DFT results

Q: What does r²SCAN give for BaPd$_4$Si$_{12}$ (Im-3)?
A: The volume is 17.7 Å³/atom.

Task: estimate the r²SCAN result for Rh$_2$InAl (P4/mmm).
Answer: interband ε2 (3 eV) 11 and interband ε2 (5 eV) 6.2